Computed values

Q: What does ωB97X-D3(BJ) give for the gas-phase protolysis Rh(cod)Cp + HBr → Rh(cod)Br + CpH (cod: 1,5-cyclooctadiene)?
A: The length of the reacting Rh–C bond in the first reactant is 2.22 angstrom, the Rh–C Mayer bond order in the first reactant (reacting bond) is 1.81, the q_Hirshfeld(Rh) in the first reactant is 0.35 e, the internuclear distance of the reacting H–Br bond in the second reactant is 1.42 angstrom and the second-reactant Mayer bond order for the H–Br bond that undergoes reaction is 0.99.